DFT results

Pd₂S₃ (Pmmn) | DFT-HSE06 | calculated electronic band gap 1.07 eV
MgCd5P2Cl6 (P-3m1) | r2SCAN+rVV10 | calculated density 4.11 g/cm^3 | signed distance to the hull of all other phases (positive above) 13 meV per atom | atomisation energy per atom 2.81 eV per atom